DFT results

- Ag2GeS3 in Cc: r2SCAN+SOC directional harmonic mean hole mass ⟨1/mh*⟩⁻¹ 0.564 m_e
- PdPtAuCu2 in Cm, at 10 GPa: r2SCAN lattice parameter along the a axis 8.185 Å, b 3.877 Å, c 5.717 Å, calculated density 15.30 g/cc, mean nearest-neighbour distance 2.579 Å, shortest Pt nearest-neighbour distance 2.576 Å